Computed values

Calculations on ZnGeO3 in C2/m, monoclinic with PBE+U yield a calculated band gap E_g of 1.43 eV.

Calculations on the bismuth tantalum sulfide BiTaS4 in P2/m, monoclinic with LDA yield a formation energy of -0.89 eV atom⁻¹.

Calculations on Ge2BiSb3Te8 in Cm, monoclinic (-3% strain applied along the [010] axis) with PBEsol yield an atomic volume of 29.0 Å³ per atom.

With PBEsol, we obtain for ordered InTe0.5Se0.25S0.25 in I-4m2, tetragonal (+1.5% (001) biaxial strain) an atomic volume of 26.9 Å³ per atom.

With PET-OMat-S (machine-learned potential), we obtain for TaNb in Cmmm (remark: without LO-TO splitting) a maximum zone-center phonon frequency (no LO-TO splitting) of 160 cm^-1.

With PBEsol, we obtain for Na2BaNBr in P4/mmm, tetragonal (+3% (110) biaxial strain) an atomic volume of 25.9 Å³ per atom.

With PBE0, we obtain for H12CrAs4Cl2I in C2/m, monoclinic a magnetization M of 0.15 Bohr magnetons per atom.

Calculations on Cs2Cr4O7 in Cm with r2SCAN yield a magnetization M of 0.92 Bohr magnetons per atom.

With PET-OMAD-S (machine-learned potential), we obtain for the hafnium titanium vanadium nitride HfTi2V3N6 in C2/m, monoclinic (-2% strain applied along the [001] axis) a strain-induced change in total energy of 6.355 meV per atom and a uniaxial normal stress (compression negative) of -11.41 GPa.

Calculations on the titanium vanadium tungsten nitride TiVW2N2 in C2221, orthorhombic (-3% (001) biaxial strain) with LDA yield a density of states within about 0.4 eV of the Fermi energy of 0.407 states/eV per atom, a strain-induced change in total energy of 39.67 meV per atom and a mean in-plane stress σ_∥ (positive = tensile) of -19.81 GPa.

With r2SCAN, we obtain for the nickel germanide NiGe in Pnma, orthorhombic (keeping the PdGe lattice) an average nearest-neighbor distance of 2.435 angstrom and an avg. NN distance at the Ni site (10 neighbors) of 2.749 angstrom.

With SevenNet-0 (machine-learned potential), we obtain for the Ir-Co-Ni compound Ir2Co3Ni in C2/m, monoclinic (-1.2% strain applied along the [001] axis) a strain-induced change in total energy of 1.115 meV per atom and a uniaxial normal stress (compression negative) of -2.475 GPa.

With PBEsol, we obtain for zinc-blende GaP in F-43m (on the lattice of AlP) a static dielectric constant of 12.9. In the lab, unstrained GaP (zincblende, F-43m) shows a static permittivity of 10.86 (75.7 K, low-frequency capacitance).

With PET-MAD-S 1.6 (machine-learned potential), we obtain for InGa2PBi2 in I-4m2, tetragonal a formation energy of -0.07 eV atom⁻¹.

Calculations on ordered Cd3Sb1.5As0.5 in R-3m, rhombohedral with LAK yield a density of states within about 0.2 eV of the Fermi energy of 0.260 states/eV per atom.

Calculations on CaCoO2 in P4/mmm (+1.6% uniaxial strain along [100]) with LDA yield a magnetization M of 0.48 Bohr magnetons per atom.

With PBEsol, we obtain for SbIn in C2/m, monoclinic a density ρ of 7.472 g/cm3, an average nearest-neighbor distance of 3.181 angstrom, a lattice parameter along the a axis of 4.991 angstrom, a lattice parameter b of 3.944 angstrom, a cell length c of 5.364 angstrom and a β (conventional cell) of 95.30 degrees. In the lab, SbIn (cubic, F-43m) shows a density of 5.78 g/cm³.

Calculations on ordered PbSe0.5Te0.5 in P4/mmm, tetragonal with r2SCAN yield a directionally averaged hole effective mass (harmonic mean) of 0.111 mₑ.

Calculations on SnC3Si in R3m, rhombohedral (under an applied pressure of 8 GPa) with MACE-MPA-0 (machine-learned potential) yield an atomic volume of 11.3 Å³ per atom.

With PBE, we obtain for the copper indium oxide CuInO2 in P3m1, trigonal (-2.25% (0001) biaxial strain, out-of-plane dimension fixed) a density of states within about 0.2 eV of the Fermi energy of 0.442 states/eV per atom, a Fermi velocity averaged over the Fermi surface of 1.894 10⁵ m/s and a mean in-plane stress σ_∥ (positive = tensile) of -5.814 GPa.

With r2SCAN, we obtain for MgGeO3 in Cm, monoclinic (+0.5% strain applied along the [100] axis) a CBM effective mass of 0.30 mₑ.

With r2SCAN, we obtain for the lithium manganese sulfide LiMn2S4 in Fd-3m, cubic a magnetization M of 1.00 Bohr magnetons per atom.

With LDA, we obtain for ordered MgS0.25Se0.25Te0.5 in P-42m, tetragonal (+1% (001) biaxial strain) a strain-induced change in total energy of 0.624 meV per atom and a mean in-plane stress σ_∥ (positive = tensile) of 0.370 GPa.

Calculations on the zirconium nickel germanide ZrNiGe2 in Pmn21, orthorhombic (+2% (010) biaxial strain, out-of-plane dimension fixed) with PBEsol yield a calculated band gap E_g of 0.00 eV.

With PBEsol, we obtain for wurtzite CdTe in P63mc, hexagonal (+0.5% strain applied along the [1-100] axis) a lattice parameter along the a axis of 4.583 angstrom, a cell length c of 7.486 angstrom, a density ρ of 5.874 g/cm3, an average nearest-neighbor distance of 2.802 angstrom, a shortest Cd–X distance (X in the first shell) of 2.802 angstrom and a maximum first-shell Cd–neighbour separation r_max of 2.806 angstrom. Experimentally, unstrained CdTe (hexagonal, P63mc) has a = 4.57, c = 7.47 Å. Experimentally, unstrained CdTe (wurtzite, P63mc) has a density of 5.9 g/cm³ (300 K).

Calculations on KAgN2O4 in Cm, monoclinic with SevenNet-l3i5+D3(BJ) (machine-learned potential) yield a formation energy of -0.60 eV atom⁻¹.

With r2SCAN, we obtain for InB3Sb4 in Pm, monoclinic a calculated band gap E_g of 0.00 eV.

Calculations on the sodium niobium osmium oxide Na2NbOsO6 in R-3, rhombohedral with MACE-MPA-0 (machine-learned potential) (remark: without LO-TO splitting) yield a maximum zone-center phonon frequency (no LO-TO splitting) of 836 cm^-1.

Calculations on the Fe-Co-Ni compound Fe2CoNi in P4/mmm, tetragonal (+4.5% shear deformation between [001] and [100]) with PET-OMat-S (machine-learned potential) yield a strain-induced change in total energy of 7.373 meV per atom and a shearing stress of 4.585 GPa.

Calculations on ZrCoBi in F-43m (-1.5% uniaxial strain along [001], other dimensions held) with PBEsol yield a strain-induced change in total energy of 3.749 meV per atom and a uniaxial normal stress (compression negative) of -4.160 GPa.

Calculations on In2ScAlO6 in P-6m2 with LDA yield a CBM effective mass of 0.29 mₑ.

Calculations on layered LiCoO2 in R-3m with PBE yield a calculated band gap E_g of 1.04 eV.